Computed values

r²SCAN predicts that F_i migration along the (131) twin boundary of C54-phase TiSi2 (a < b < c) (remark: not checked against measurements; some host atoms leave their sites in the lowest form) has a segregation energy relative to the same defect in bulk TiSi2 (negative = favourable) of -1.01 eV.